Computed values

MnAsSe in No. 14, (001)-oriented surface, 5.3 Å thick film | LDA | average DOS within approximately ±0.2 eV of the Fermi level: 0.668 states/eV per atom | electron spin polarization in an energy window around E_F: 5.02 % | maximum site-projected spin moment: 2.039 μ_B
Rh3Pt in I4/mmm | PBEsol (remark: doubtful: it relaxed to a cell whose proportions differ from the given one's by over 8%) | mean atomic volume: 13.9 Å³ per atom
SrSiV2O8 in No. 147, (10-10)-oriented surface, 9.2 Å thick film | PBEsol | electron affinity χ: 5.63 eV
aluminum nitride in No. 136, gallium atom occupying an aluminum lattice site, 1 of 32 replaced | r2SCAN0 | calculated largest energy gap near the Fermi level: 6.250 eV | calculated HOMO-LUMO gap: 6.250 eV; vs expt.: undoped AlN (2H, P63mc): band gap = 6.2 eV (300 K)